Calculated properties

crystal  symmetry  case  functional  result
VTi2Hf2N5  R-3m, No. 166  P-for-N substitution (next to 6 Hf), 6.67% P-doped  GGA-PBEsol  a-axis lattice constant 3.087 angstrom; lattice parameter c 37.66 angstrom; mean dopant–neighbour distance over the 6 closest atoms 2.403 angstrom; relative change in mean atomic volume 3.807 %
La2Zn5Al3  C222  Ga substituting for Al (5-fold site), 1 in 9  r²SCAN  a-axis lattice constant 6.107 angstrom; lattice parameter b 6.115 angstrom; lattice parameter c 10.63 angstrom; mean dopant–neighbour distance over the 5 closest atoms 2.593 angstrom; relative change in mean atomic volume -0.274 %